ordered SnS0.5Te0.5 (R-3m, #166), (11-20) slab, film thickness 4.3 Å by PBEsol => mean distance to the nearest neighbour 2.696 Å, distance between the film's outermost nuclei 2.068 Å, shortest distance between two atoms 2.612 Å
ordered Mg0.8Zn0.2O (Immm, #71), (0 0 1) slab, film thickness 14.8 Å by LDA => mean distance to the nearest neighbour 2.042 Å, distance between the film's outermost nuclei 13.18 Å, shortest distance between two atoms 1.974 Å
SrSnP, (100)-cut slab, roughly 9 angstroms thick, using the ordered phase's crystallographic axes, outermost tin atoms replaced by gallium by PBEsol => mean distance to the nearest neighbour 2.561 Å, height between the outermost atoms 6.288 Å, distance from a replaced site to the nearest atom of the rest of the film 2.228 Å
NaFeAs (P4/nmm, #129), (1 0 0) slab, film thickness 9.8 Å by PBE (remark: doubtful) => mean distance to the nearest neighbour 2.527 Å, distance between the film's outermost nuclei 8.707 Å, shortest distance between two atoms 2.277 Å